Calculated properties

Compound, Symmetry, Method, Result
SnN2F4, P-1, r2SCAN+rVV10 shifted to the HSE06 gap, refractive index at long wavelengths 1.44; electronic permittivity 2.09; refractive index at 589 nm 1.45; birefringence at long wavelengths 0.124; birefringence at 589 nm 0.129; Abbe number 70
TlBiMnCl6, P-31c, r2SCAN+U+rVV10, formation energy -1.31 eV per atom